Computed values

Calculations on orthorhombic Ga3Y2LaIn3 (space group Amm2) with r²SCAN yield an average nearest-neighbor distance around La (CN = 11) of 3.322 Å.